DFT results

Within HSE, spinel ZnGa2O4 in Fd-3m (+3% uniaxial strain along [110], other dimensions held) is found to have a lowest ω_opt(Γ) (< 0 if imaginary) of 129.2 cm⁻¹.